DFT results

vacuum-separated Hf₀.₅Zr₀.₅O₂ (1̄11) slab containing 6 cation layers and constructed from the monoclinic structure (space group P21/c), Hf and Zr in alternate planes, with 2 H2O taken up on each face, doped with 1 Ti for Hf per 44 Å² cell, dopants in the second cation layer at the face with the higher vacuum level before doping | LDA on r2SCAN+rVV10 geometries (remark: not checked against measurements) | E_sol (from rutile TiO₂, releasing m-HfO₂) 0.314 eV per Ti